First-principles data

We ran r2SCAN+SOC on LaTiSbO6 [Pna21] and found that its valence-band spin splitting is 0.00 meV and its magnitude of the conduction-band spin splitting is 8 meV.